Calculated properties

HSE12s predicts that Be2SnPbAs4 in I-4 (at 4 GPa) has a theoretical energy gap of 0.51 eV.